Simulation summary

We ran PBEsol+SOC on the (11-20) surface of IrCo (space group P-6m2) (5.3 Å film) and found that its net moment is 1.09 μB per atom. When a neutral S vacancy (site 1 of 5) in Hf4TiS10 (space group P-3m1) (45-atom cell, from the pure elements) is calculated with r2SCAN+D3(BJ), the defect formation energy is 4.48 eV. When the (11$\bar{2}$0) face of trigonal Mg$_{2}$YAs$_{2}$ (space group P$\bar{3}$m1) (thickness t = 10.7 Å) is calculated with BEEF-vdW, the work function is 3.59 eV. We ran DFT (PBEsol) on tetragonal LaRh$_{4}$In$_{6}$ (space group I$\bar{4}$2m) and found that its calculated band gap is 0.00 eV.